{"compound": "Sn₂Sc₆Ge", "space_group": "P6̄2m", "method": "r2SCAN", "theoretical band gap [eV]": 0.00}
{"compound": "Sn₉In₂Ba", "space_group": "R3̄m", "method": "r2SCAN", "theoretical band gap [eV]": 0.00}
{"compound": "CsAgCoCl4", "space_group": "P21/m", "method": "HSE06", "theoretical band gap [eV]": 4.06}
{"compound": "TaAg₂LaBa₂O₈", "space_group": "P4/mmm", "method": "HSE06", "theoretical band gap [eV]": 0.00}
{"compound": "Zn₂Na₁₄S₉", "space_group": "P3̄", "method": "r2SCAN", "theoretical band gap [eV]": 2.91}
{"compound": "Mn₄MgO₈", "space_group": "R3̄m", "method": "HSE06", "theoretical band gap [eV]": 2.17}
{"compound": "VF₄", "space_group": "P2₁/c", "method": "HSE06", "theoretical band gap [eV]": 4.03}
{"compound": "TlAsF₄", "space_group": "C2", "method": "HSE06", "theoretical band gap [eV]": 5.69}
{"compound": "MgCu₃O₄", "space_group": "Pmm2", "method": "r2SCAN+U", "theoretical band gap [eV]": 1.00}
{"compound": "Mn₂Sr₂O₄Se", "space_group": "Pnma", "method": "HSE06", "theoretical band gap [eV]": 2.87}
{"compound": "CaAg2Ga3", "space_group": "C2/m", "method": "r2SCAN", "theoretical band gap [eV]": 0.00}
{"compound": "C₃H₆KNO₅", "space_group": "P2₁/c", "method": "HSE06", "theoretical band gap [eV]": 6.19}
{"compound": "C10H13NO", "space_group": "P21", "method": "HSE06", "theoretical band gap [eV]": 4.92}
{"compound": "Sn₆Au₃La₂", "space_group": "Cmcm", "expt.": "band gap = 0 eV (La2Zn3Ge6 type, a metal, no gap)", "method": "r2SCAN", "theoretical band gap [eV]": 0.00}
{"compound": "CmTc2O8", "space_group": "P-3m1", "method": "HSE06", "theoretical band gap [eV]": 0.00}
{"compound": "C₁₄H₁₂Br₂CdN₄S₂", "space_group": "P1̄", "method": "r2SCAN+rVV10", "theoretical band gap [eV]": 1.64}
{"compound": "Au₂AgMn", "space_group": "I4̄m2", "method": "r2SCAN", "theoretical band gap [eV]": 0.00}
{"compound": "CaK₂Cl₄", "space_group": "Pbam", "method": "HSE06", "theoretical band gap [eV]": 6.58}
{"compound": "AgRh₂NiSc₄", "space_group": "R3̄m", "method": "r2SCAN", "theoretical band gap [eV]": 0.00}
{"compound": "BaTeSe", "space_group": "Cc", "method": "HSE06", "theoretical band gap [eV]": 1.26}
{"compound": "FrMnAlF6", "space_group": "Imma", "method": "HSE06", "theoretical band gap [eV]": 5.33}
{"compound": "ordered Ba₀.₈Ca₀.₂H₂", "space_group": "R3̄m", "method": "r2SCAN", "theoretical band gap [eV]": 1.08}
{"compound": "C₁₀H₂F₄O₂S", "space_group": "P1̄", "method": "HSE06", "theoretical band gap [eV]": 4.15}
{"compound": "C12H33F12N6NaO12Si2", "space_group": "P-1", "method": "r2SCAN+rVV10", "theoretical band gap [eV]": 4.89}